DFT results

compound  symmetry  system  method  remark  result
trigermanium tetranitride (Ge3N4)  I-43d  ε_biax = -2.25% in the (110) plane, all other strains zero  MACE-MPA-0 (machine-learned potential)  -  E_strained − E_unstrained 16.66 meV atom⁻¹; ⟨σ∥⟩ (tension positive) -10.50 GPa
Sb2STe2  R3m  under biaxial strain of +0.5% in the (0001) plane  PBE+D3(BJ)  -  E_strained − E_unstrained 0.342 meV atom⁻¹; ⟨σ∥⟩ (tension positive) 0.397 GPa
K2NiF4-type barium orthoplumbate  -  [001], [110] shear strain component = +3.6%  PBEsol+D3(BJ)  -  E_strained − E_unstrained 2.890 meV atom⁻¹; shear stress component 1.475 GPa
diantimony pentoxide (Sb2O5)  P21/c  under biaxial strain of +1.6% in the (100) plane  PBEsol  -  E_strained − E_unstrained 5.119 meV atom⁻¹; ⟨σ∥⟩ (tension positive) 4.392 GPa
CSi2N4  P21/m  uniaxial [010] strain of -1%  PBEsol  -  E_strained − E_unstrained 1.406 meV atom⁻¹; σ_uniaxial (tensile > 0) -5.048 GPa
Ga3P2As  P-4m2  +2.25% uniaxial strain along [100]  PBEsol  -  E_strained − E_unstrained 3.965 meV atom⁻¹; σ_uniaxial (tensile > 0) 2.761 GPa
Y3Sc2AlN6  P3m1  -2% biaxial strain in the (0001) plane  MACE-MPA-0 (machine-learned potential)  -  E_strained − E_unstrained 13.63 meV atom⁻¹; ⟨σ∥⟩ (tension positive) -8.884 GPa
Al2SiO5  Pnnm  +4.5% uniaxial strain along [001], other dimensions held  MACE-MPA-0+D3(BJ) (machine-learned potential)  -  E_strained − E_unstrained 21.21 meV atom⁻¹; σ_uniaxial (tensile > 0) 13.44 GPa
In5GaSe5S  P3m1  uniaxial [1-100] strain of +3%  SevenNet-l3i5+D3(BJ) (machine-learned potential)  -  E_strained − E_unstrained 3.824 meV atom⁻¹; σ_uniaxial (tensile > 0) 1.488 GPa
SnGe4SeTe4  R3m  uniaxial [0001] strain of +0.75%  PBEsol  -  E_strained − E_unstrained 0.185 meV atom⁻¹; σ_uniaxial (tensile > 0) 0.330 GPa
cubic perovskite CsHgF3  Pm-3m  +1.2% biaxial strain in the (001) plane  PBE  -  E_strained − E_unstrained 1.679 meV atom⁻¹; ⟨σ∥⟩ (tension positive) 0.965 GPa
nickel dibromide (NiBr2)  R-3m  under biaxial strain of +0.8% in the (0001) plane  CHGNet 0.3.0+D3(BJ) (machine-learned potential)  -  E_strained − E_unstrained 0.554 meV atom⁻¹; ⟨σ∥⟩ (tension positive) 0.485 GPa
Ga2Al3P3As2  Cm  -3% biaxial strain in the (100) plane  SevenNet-0 (machine-learned potential)  -  E_strained − E_unstrained 16.14 meV atom⁻¹; ⟨σ∥⟩ (tension positive) -3.992 GPa
ordered Ge0.375Si0.625  P3m1  under biaxial strain of -1% in the (0001) plane  GFN1-xTB (tight binding)  -  E_strained − E_unstrained 2.543 meV atom⁻¹; ⟨σ∥⟩ (tension positive) -1.815 GPa
aluminium oxide (Al2O3)  R3m  under biaxial strain of +0.75% in the (0001) plane  PBEsol  -  E_strained − E_unstrained 1.732 meV atom⁻¹; ⟨σ∥⟩ (tension positive) 3.979 GPa
Al4P3As  Amm2  +1.2% uniaxial strain along [010]  GFN1-xTB (tight binding)  -  E_strained − E_unstrained 0.893 meV atom⁻¹; σ_uniaxial (tensile > 0) 1.094 GPa
YLuO3  P3m1  under biaxial strain of -2% in the (0001) plane  r2SCAN  doubtful  E_strained − E_unstrained 11.07 meV atom⁻¹
Be4HfTi3Si4  P2/m  [010], [001] shear strain component = +1.5%  SevenNet-0 (machine-learned potential)  -  E_strained − E_unstrained 0.992 meV atom⁻¹; shear stress component 1.624 GPa
RuIn3  P42/mnm  uniaxial [110] strain of -3%  SevenNet-l3i5 (machine-learned potential)  -  E_strained − E_unstrained 6.044 meV atom⁻¹; σ_uniaxial (tensile > 0) -2.782 GPa
ordered Sb2S1.5Se1.5  Pm  ε_biax = +2.4% in the (001) plane, all other strains zero  PET-OMAD-S+D3(BJ) (machine-learned potential)  -  E_strained − E_unstrained 9.132 meV atom⁻¹; ⟨σ∥⟩ (tension positive) 2.438 GPa
In2GaAl2P5  R3m  +1% biaxial strain in the (10-10) plane  PET-MAD-S 1.6+D3(BJ) (machine-learned potential)  -  E_strained − E_unstrained 2.088 meV atom⁻¹; ⟨σ∥⟩ (tension positive) 1.459 GPa
La4Y2O9  C2/m  ε_biax = +1.6% in the (001) plane, all other strains zero  PET-OMAD-S (machine-learned potential)  doubtful: it relaxed to a cell whose proportions differ from the given one's by over 8%  E_strained − E_unstrained 6.247 meV atom⁻¹; ⟨σ∥⟩ (tension positive) 3.984 GPa
copper diphosphide (CuP2)  P21/c  under biaxial strain of +0.5% in the (010) plane  SevenNet-l3i5+D3(BJ) (machine-learned potential)  -  E_strained − E_unstrained 0.296 meV atom⁻¹; ⟨σ∥⟩ (tension positive) 0.595 GPa
CuZn2GaSe4  R3m  ε_biax = +2% in the (0001) plane, all other strains zero  MACE-MPA-0 (machine-learned potential)  -  E_strained − E_unstrained 6.623 meV atom⁻¹; ⟨σ∥⟩ (tension positive) 2.138 GPa